{"formula": "lithia", "sg": "Pnma", "case": "Pd_{Li} center (3-fold site), 6.25% Pd doping", "xc": "r2SCAN", "calculated energy gap between occupied and unoccupied states [eV]": 1.408}
{"formula": "AlAsGa7Sb7", "sg": "R3m", "xc": "r²SCAN+D3(BJ)", "calculated energy gap between occupied and unoccupied states [eV]": 0.000}
{"formula": "diindium tritelluride", "sg": "P1", "xc": "rVV10", "calculated energy gap between occupied and unoccupied states [eV]": 0.000}
{"formula": "SSe7Sn3Ti", "sg": "P3m1", "case": "N_{Se} center (site 4 of 7), on 1 of 28 sublattice sites", "xc": "BEEF-vdW", "calculated energy gap between occupied and unoccupied states [eV]": 0.000}
{"formula": "Ti4PdS8", "sg": "F-43m", "case": "neutral Ti vacancy, 52-atom cell", "xc": "HSE06", "calculated energy gap between occupied and unoccupied states [eV]": 0.000}
{"formula": "Ca2HgSn", "sg": "Fm-3m", "case": "Cd substituting for Hg, 1 in 8", "xc": "SCAN", "calculated energy gap between occupied and unoccupied states [eV]": 0.000}
{"formula": "As4Ga3In2Sb", "sg": "F222", "case": "Hg_{In} center, on 1 of 6 sublattice sites", "xc": "BEEF-vdW", "calculated energy gap between occupied and unoccupied states [eV]": 0.000}
{"formula": "M'-LuTaO4", "sg": "P2/c", "case": "Au substituting for Ta, 1 in 4", "xc": "HSE06", "calculated energy gap between occupied and unoccupied states [eV]": 3.147}
{"formula": "Al2AsGa2Sb3", "sg": "Cm", "case": "P_{Sb} center (site 4 of 6), on 1 of 18 sublattice sites", "xc": "PBEsol", "calculated energy gap between occupied and unoccupied states [eV]": 0.000}
{"formula": "AsB4PSb2", "sg": "I-42m", "case": "V_{B}[0] center, simulation box of 32 atoms", "xc": "r²SCANh", "calculated energy gap between occupied and unoccupied states [eV]": 0.000}
{"formula": "SnGeSi10", "sg": "P3m1", "xc": "r²SCAN+rVV10", "calculated energy gap between occupied and unoccupied states [eV]": 0.051}
{"formula": "Ga3In5Se6Te2", "sg": "P3m1", "case": "In_{Se}[0] center (site 5 of 6), simulation box of 48 atoms", "xc": "mBEEF", "remark": "doubtful: the moment doesn't fit the electron count, so bands are partly filled on this k-mesh", "calculated energy gap between occupied and unoccupied states [eV]": 0.000}
{"formula": "Ag2Ba2F2SeTe", "sg": "P4mm", "case": "Ag_{Se}[0] center, simulation box of 32 atoms", "xc": "r²SCAN+D3(BJ)-ATM", "calculated energy gap between occupied and unoccupied states [eV]": 0.000}
{"formula": "cuprous chromite", "sg": "C2/m", "case": "H_{i}[0] center, simulation box of 32 atoms", "xc": "HSE06", "calculated energy gap between occupied and unoccupied states [eV]": 1.409, "total magnetic moment per cell [Bohr magnetons]": 1, "max. atomic spin moment ms [Bohr magnetons]": 2.853}
{"formula": "O8SiSrV2", "sg": "P-3", "case": "v_{O}[0] center (3-fold site), simulation box of 36 atoms", "xc": "r²SCAN0", "calculated energy gap between occupied and unoccupied states [eV]": 3.695, "total magnetic moment per cell [Bohr magnetons]": 2}
{"formula": "Hg4Se5Zn", "sg": "I-4m2", "case": "Ag_{Zn} center, on 1 of 5 sublattice sites", "xc": "HSE06", "calculated energy gap between occupied and unoccupied states [eV]": 0.000}
{"formula": "Cu2HgSe4Sn", "sg": "Pmn21", "case": "Bi_{Sn} center, on 1 of 4 sublattice sites", "xc": "BEEF-vdW", "calculated energy gap between occupied and unoccupied states [eV]": 0.000}
{"formula": "pilsenite (Bi4Te3)", "sg": "R-3m", "xc": "HSE06", "calculated energy gap between occupied and unoccupied states [eV]": 0.037}
{"formula": "Cs2NaUCl6", "sg": "Fm-3m", "case": "Br substituting for Cl, 1 in 18", "xc": "HSE06", "remark": "doubtful", "calculated energy gap between occupied and unoccupied states [eV]": 2.935}
{"formula": "beryllium diphosphide", "sg": "C2/c", "case": "Mg_{P} center (site 2 of 5), on 1 of 32 sublattice sites", "xc": "mBEEF", "calculated energy gap between occupied and unoccupied states [eV]": 0.033}
{"formula": "magnesium boron nitride", "sg": "P63/mmc", "case": "Te_{B} center, on 1 of 6 sublattice sites", "xc": "r2SCAN", "calculated energy gap between occupied and unoccupied states [eV]": 0.572}
{"formula": "RbKS", "sg": "Pnma", "case": "As substituting for S, 1 in 8", "xc": "rev-vdW-DF2", "calculated energy gap between occupied and unoccupied states [eV]": 0.064}
{"formula": "GeSiN2O", "sg": "Pc", "case": "Cl substituting for O (next to 1 Ge and 1 Si), 1 in 8", "xc": "DD-r²SCANH", "calculated energy gap between occupied and unoccupied states [eV]": 2.842, "total magnetic moment per cell [Bohr magnetons]": 1, "max. atomic spin moment ms [Bohr magnetons]": 0.371}
{"formula": "Cd3O7Zn4", "sg": "Cm", "case": "V_{Zn}[0] center (site 3 of 4), simulation box of 28 atoms", "xc": "HSE06", "calculated energy gap between occupied and unoccupied states [eV]": 0.389, "total magnetic moment per cell [Bohr magnetons]": 2, "max. atomic spin moment ms [Bohr magnetons]": 0.670}
{"formula": "Y11ScPd2Ni2", "sg": "P1", "case": "close pair", "xc": "HSE06", "calculated energy gap between occupied and unoccupied states [eV]": 0.000}
{"formula": "BGa4P5", "sg": "R3m", "case": "Ga_{P}[0] center (site 3 of 5), simulation box of 40 atoms", "xc": "HSE06", "calculated energy gap between occupied and unoccupied states [eV]": 0.000}
{"formula": "Ra2IrNiO6", "sg": "Fm-3m", "case": "neutral Ni interstitial, 30-atom cell", "xc": "r²SCAN+rVV10", "calculated energy gap between occupied and unoccupied states [eV]": 0.072}
{"formula": "F3K3O3W", "sg": "R3", "case": "V_{O}[0] center, simulation box of 30 atoms", "xc": "DD-r²SCANH", "calculated energy gap between occupied and unoccupied states [eV]": 4.704}
{"formula": "thortveitite-type scandium disilicate", "case": "Se_{Sc} center, on 1 of 8 sublattice sites", "xc": "HSE06", "calculated energy gap between occupied and unoccupied states [eV]": 2.159, "total magnetic moment per cell [Bohr magnetons]": 1, "max. atomic spin moment ms [Bohr magnetons]": 0.319}
{"formula": "carbon", "sg": "R-3m", "case": "S_{C} center (site 1 of 2), 6.25% S doping", "xc": "HSE06", "calculated energy gap between occupied and unoccupied states [eV]": 0.000}
{"formula": "hexagonal GST-147", "case": "Re_{Sb} center (site 1 of 2), on 1 of 12 sublattice sites", "xc": "LDA", "calculated energy gap between occupied and unoccupied states [eV]": 0.000}
{"formula": "weberite F7FeNa2Ni", "case": "Co_{Ni} center, on 1 of 4 sublattice sites", "xc": "HSE06", "remark": "not the ground state", "calculated energy gap between occupied and unoccupied states [eV]": 2.412, "total magnetic moment per cell [Bohr magnetons]": 29, "max. atomic spin moment ms [Bohr magnetons]": 4.272}